DFT results

Zr2AlN [P63/mmc], neutral H interstitial, 32-atom cell by optB88-vdW -> DOS within ~0.4 eV of E_F 0.373 states/eV per atom